| crystal | system | method | remark | ⁷¹Ga quadrupole coupling C_Q (eQV_zz/h) [MHz] |
|---|---|---|---|---|
| amorphous InGaZnO4 of low density (5.24 g/cm³) | Ga atom (bonded to 4 O at 1.83 to 1.89 Å) (the higher in coupling of 2 such), defect-free, quenched sample 4 | LAK on r2SCAN geometries | such values missed their lab check; a learned potential made the glass | 15.6 |